Simulation summary

formula  space group  system  theory  result
Fe$_3$Ge$_2$Mn$_3$  P$\bar{6}$m2, #187  -  r²SCAN  volume per atom 13.0 Å3/atom
Sc3SiSe2  Immm  -  r²SCAN  crystal density 4.33 g cm⁻³; energy above the convex hull of competing phases -1 meV atom⁻¹; E$_{coh}$ 5.17 eV/atom; density of states at the Fermi level 0.32 per eV per atom
HfZrS6  Pm  -  HSE06  N$_v$*K* (electrons, HSE06) 3.1; m$_e$* (HSE06, lightest direction) 0.30 m_e; largest principal electron effective mass (HSE06) 24.02 m_e; HSE06 minimum direct CB1–CB2 splitting near the CBM 0.65 eV; assured HSE06 conduction-band complexity factor 3.1; assured HSE06 electron DOS effective mass 1.52 m_e
MgPd4Al3  I4/mmm  -  r²SCAN  modulus of elasticity in shear 54 GPa; Young's modulus (Y) 145 GPa
Nb$_2$SnTi  P4$_2$/mmc, #131  -  r²SCAN  volume per atom 18.5 Å3/atom
Al$_2$BeN$_4$Si  I$\bar{4}$2m, #121  temperature: 300  Boltzmann equation in the hybrid HSE06  average lattice thermal conductivity at 300 K (HSE06) 114.2 W m⁻¹ K⁻¹; lattice thermal conductivity along the least conductive direction at 300 K (BTE, HSE06) 107.87 W m⁻¹ K⁻¹; anisotropy factor κ$_{lat}$(max)/κ$_{lat}$(min) at T = 300 K from the BTE with the HSE06 hybrid functional 1.18; mode-averaged relative phonon linewidth ⟨Γ/ω⟩ (HSE06 + BTE, 300 K) 0.24 %; coherence fraction κ$_C$/κ$_L$ at 300 K (HSE06, BTE) 0.24 %
Be$_2$F$_8$K$_3$Li  P$\bar{3}$m1, #164  -  r²SCAN  volume per atom 12.8 Å3/atom
CdGa$_3$P$_5$Sn(101) surface  P1, #1  -  r²SCAN+rVV10  surface energy 0.99 J m⁻²
AlVO4  Cmcm  -  r²SCAN  crystal density 3.66 g cm⁻³; energy above the convex hull of competing phases 21 meV atom⁻¹; E$_{coh}$ 6.10 eV/atom
Cs$_2$F$_6$FeK  Fm$\bar{3}$m, #225  -  r²SCAN  calculated E$_g$ (direct) 4.39 eV
ZnGa2TiN4  I-42m  -  HSE06  calculated E$_g$ (direct) 4.51 eV; crystal density 5.49 g cm⁻³; energy above the convex hull of competing phases 43 meV atom⁻¹
AgCuF5  P-1  -  r²SCAN  largest local moment 1.05 Bohr magnetons; volume magnetization μ$_{0M}$ 0.00 T; ferromagnetic stabilization energy relative to the lowest competing magnetic order -116.1 meV per magnetic atom
copper aluminate  I4$_1$/amd, #141  -  r²SCAN+U  modulus of elasticity in shear 94 GPa; Young's modulus (Y) 245 GPa
In$_2$N$_4$SnZn  Pmn2$_1$, #31  -  r²SCAN+rVV10  crystal density 6.78 g cm⁻³; energy above the convex hull of competing phases 6 meV atom⁻¹; E$_{coh}$ 3.85 eV/atom
Ga$_2$Li$_4$Ni  R$\bar{3}$m, #166  -  r²SCAN  r2SCAN full-QHA average linear CTE at 300 K 36.8 ppm/°C; fraction of the positive contribution to thermal expansion canceled by modes with negative Grüneisen parameters at 300 K (r2SCAN) 0.00 %; Young's modulus times the square of the r2SCAN mean linear thermal expansion coefficient at 300 K 70.4 J/(m³ K²)
ThRuAsO  P4/nmm  -  anisotropic Eliashberg theory in PBEsol  critical temperature within the anisotropic Migdal–Eliashberg formalism 8.6 K